gas-phase protolysis Ru(CH3)Cp(CO)2 + N2H4 → Ru(NH2NH)Cp(CO)2 + CH4
functional: r²SCAN-D4//ωB97X-D3(BJ)
remark: the same calculation in ωB97M-V missed its lab check on transition metals' reaction enthalpies
molar reaction enthalpy ΔrH at T = 298 K: -15.4 kJ mol⁻¹

the gas-phase reaction SiHCl3 → SiCl2 + HCl
functional: ωB97M-V//PBE0-D3(BJ)
remark: not checked against measurements
enthalpy change for the reaction at 298 K: 221.8 kJ mol⁻¹

gas-phase reaction AlH2(NMe2) → AlH + HNMe2
functional: ωB97M(2)//PBE0-D3(BJ)
remark: not checked against measurements
ΔH(298 K) of reaction: 211.9 kJ mol⁻¹

gas-phase reaction SbMe3 + NH3 → SbMe2(NH2) + CH4
functional: r²SCAN-D4//PBE0-D3(BJ)
remark: not checked against measurements
ΔH(298 K) of reaction: -19.4 kJ mol⁻¹

gas-phase reaction In(NEt2) → InH + EtN=CHMe
functional: r²SCAN-D4//PBE0-D3(BJ)
remark: not checked against measurements
ΔH(298 K) of reaction: 138.3 kJ mol⁻¹

gas-phase reaction Al(CH3)ClF → AlClF + CH3
functional: ωB97M(2)//PBE0-D3(BJ)
remark: not checked against measurements
enthalpy change for the reaction at 298 K: 354.8 kJ mol⁻¹

gas-phase ligand exchange Ir(acac)(CO)2 + AlH(CH3)2 → IrH(CO)2 + Al(acac)(CH3)2, acac: acetylacetonate
functional: PW6B95-D3(BJ)//ωB97X-D3(BJ)
remark: not checked against measurements
molar reaction enthalpy ΔrH at T = 298 K: -78.1 kJ mol⁻¹

gas-phase silylation Al(CH3CH(CH3)O)(CH3)2 + Si2H6 → Al(SiH3)(CH3)2 + SiH3OCH(CH3)2
functional: r²SCAN-D4//ωB97X-D3(BJ)
remark: not checked against measurements
molar reaction enthalpy ΔrH at T = 298 K: 59.1 kJ mol⁻¹

gas-phase reaction NH3 + cyclo[NHSiH2NHSiH2] → NH2SiH2NHSiH2NH2, second reactant: a molecular model of a silazane ring of two Si; surface modeled: silicon nitride
functional: CCSD(T)//ωB97X-D3(BJ)
remark: not checked against measurements; a structure keeps a stray imaginary mode
molar reaction enthalpy ΔrH at T = 298 K: -87.1 kJ mol⁻¹

gas-phase reaction Sc(OtBu)3 + H2O → Sc(OH)(OtBu)2 + tBuOH
functional: ωB97M(2)//PBE0-D3(BJ)
remark: not checked against measurements
ΔH(298 K) of reaction: 12.0 kJ mol⁻¹

gas-phase reaction Mo(MeCp)(CO)(NO) + Si(OH)2(OSiH3)2 → MoH(OSi(OH)(OSiH3)2)(MeCp)(CO)(NO), second reactant: a molecular model of a geminal silanol; surface modeled: silica
functional: r²SCAN-D4//ωB97X-D3(BJ)
remark: not checked against measurements
molar reaction enthalpy ΔrH at T = 298 K: -136.1 kJ mol⁻¹

gas-phase reaction SeH(CF3) → Se + CHF3
functional: ωB97M-V//PBE0-D3(BJ)
remark: not checked against measurements
ΔH(298 K) of reaction: 135.4 kJ mol⁻¹
Gibbs free energy of reaction at 298 K and 1 bar: 101 kJ mol⁻¹
Gibbs free energy of reaction at 500 K and 1 bar: 78 kJ mol⁻¹
Gibbs free energy of reaction at 700 K and 1 bar: 56 kJ mol⁻¹

gas-phase formation of In(SiH3)Cl2 and SiH3Cl from InCl3 and Si2H6 by silylation
functional: ωB97M-V//ωB97X-D3(BJ)
remark: not checked against measurements
molar reaction enthalpy ΔrH at T = 298 K: -38.8 kJ mol⁻¹
Gibbs free energy of reaction at 100 °C and 1 bar: -44.3 kJ mol⁻¹
Gibbs free energy of reaction at 200 °C and 1 bar: -45.2 kJ mol⁻¹
Gibbs free energy of reaction at 300 °C and 1 bar: -46.0 kJ mol⁻¹
Gibbs free energy of reaction at 400 °C and 1 bar: -46.6 kJ mol⁻¹

gas-phase reaction Mo(MeCp)(CO)(NO) + Si(OH)(NH2)3 → MoH(OSi(NH2)3)(MeCp)(CO)(NO), second reactant: a molecular model of a silanol on nitride; surface modeled: silicon nitride
functional: PW6B95-D3(BJ)//ωB97X-D3(BJ)
remark: not checked against measurements
molar reaction enthalpy ΔrH at T = 298 K: -102.7 kJ mol⁻¹

gas-phase reaction TiCp(OMe)3 + H2 → TiCpH(OMe)2 + MeOH
functional: ωB97M-V//PBE0-D3(BJ)
remark: not checked against measurements
ΔH(298 K) of reaction: 105.8 kJ mol⁻¹
Gibbs free energy of reaction at 298 K and 1 bar: 95 kJ mol⁻¹
Gibbs free energy of reaction at 500 K and 1 bar: 87 kJ mol⁻¹
Gibbs free energy of reaction at 700 K and 1 bar: 80 kJ mol⁻¹

gas-phase reaction TaCl3 → TaCl2 + Cl
functional: CCSD(T)//PBE0-D3(BJ)
remark: a ground state's spin is unsure
enthalpy change for the reaction at 298 K: 462.2 kJ mol⁻¹